1. Mg3RhAl3Si2 (P-62m), (10-10) facet, 11.6 Å thick layer: r²SCAN mean distance to the nearest neighbour 2.585 Å, distance between the film's outermost nuclei 10.21 Å, shortest distance between two atoms 2.500 Å
2. La3Ga3Ge (Imm2), (010) facet, 4.4 Å thick layer: r²SCAN mean distance to the nearest neighbour 2.711 Å, distance between the film's outermost nuclei 3.117 Å, shortest distance between two atoms 2.489 Å
3. Ca3PtGa3Sn2 (P-62m), (10-10) surface, 6.2 Å film: r²SCAN mean distance to the nearest neighbour 2.807 Å, distance between the film's outermost nuclei 5.024 Å, shortest distance between two atoms 2.662 Å
4. Pb3SSe2 (P21/m), (010) surface, 6.4 Å film: HSE mean distance to the nearest neighbour 2.705 Å, distance between the film's outermost nuclei 4.213 Å, shortest distance between two atoms 2.500 Å